Simulation summary

DFT (PBEsol) gives ZnBe2 [C2/c, No. 15] an average nearest-neighbor distance around Be (CN = 12) of 2.412 Å and an average nearest-neighbor distance around Zn (CN = 12) of 2.421 Å.